Calculated properties

compound; case; method; remark; NQCC C_Q for ¹⁷O [MHz]; electric field gradient asymmetry parameter
melt-quenched amorphous InGaZnO4 (quench rate 3 K/ps); "O atom (bonded to 1 In, 1 Ga and 1 Zn; 3.08 Å from the defect) at an O vacancy holding one H (charge -1; as H on metal; the missing O was bonded to 1 In, 1 Ga and 2 Zn; nearest metals Ga at 1.2 Å, Ga at 1.7 Å, Ga at 2.8 Å, Zn at 3.0 Å and In at 3.3 Å)"; r2SCAN; "such values missed their lab check; a learned potential made the glass; it may ionize in a larger cell; metals trap two of the electrons, and in HSE06 such forms are almost never as stable as charge +1"; 5.29; 0.47